DFT results

the reaction SiH2I2* → SiH2I* + I* on Si-terminated NiSi2(111) precovered with 7.8 Cl per nm² (1.15 nm² cell) was studied in optB88-vdW//rev-vdW-DF2 (remark: the same calculation in rev-vdW-DF2 missed its lab check on clean surfaces' barriers; the barrier may be too high, as the path starts above the reactants' lowest state; the surface itself rearranges; the layer rearranges into a higher form than its reference, and a lower one may exist), where its intrinsic activation energy of the surface step, from the adsorbed reactant equals 2.82 eV, its apparent activation barrier, referenced to the gas-phase reactant equals 2.36 eV and its change in transition-state energy from the clean surface, with both energies relative to the gas equals 2.74 eV.